tetragonal ordered Mg₀.₅Cd₀.₅Se (I4̄2d, #122) / DFT-LDA / calculated direct band gap 1.467 eV
tetragonal Hf₂GeSiO₈ (I4̄, #82), (110) in-plane biaxial strain of +2.4% / MACE-MPA-0 (machine-learned potential) / mean atomic volume 10.6 Å^3/atom